Simulation summary

Calculations on Pd7CaSb (P4/mmm) with r2SCAN yield a formation energy per atom of -0.40 eV/atom.

With r2SCAN, we obtain for Pd8B (Pmmm) a formation energy per atom of -0.11 eV/atom.

With r2SCAN+rVV10, we obtain for Ca2O3H2 (P-3m1) a formation energy per atom of -2.37 eV/atom.

Calculations on Al9Ru2Ba (P6/mmm) with r2SCAN yield a formation energy per atom of -0.47 eV/atom.

Calculations on Be2TeSe (Pna21) with HSE06 yield a formation energy per atom of -0.69 eV/atom.

With BEEF-vdW, we obtain for AgLaO2 (R-3m) a formation energy per atom of -2.26 eV/atom.

With r2SCAN+rVV10, we obtain for Pd3YS4 (Pm-3n) a formation energy per atom of -1.05 eV/atom.

Calculations on LaPd2Tl (Fm-3m) with r2SCAN yield a formation energy per atom of -0.62 eV/atom.

With r2SCAN, we obtain for Sr3H10B2F2 (C2/m) a formation energy per atom of -1.14 eV/atom.

Calculations on PdBaSb (P63/mmc) with r2SCAN yield a formation energy per atom of -1.03 eV/atom.

With r2SCAN, we obtain for Ti2Sn3 (Cmce) a formation energy per atom of -0.30 eV/atom.

Measurements on Hg3Li (P63/mmc) find a formation enthalpy of -26.8 kcal/mol. With r2SCAN, we obtain for Hg3Li (P63/mmc) a formation energy per atom of -0.20 eV/atom.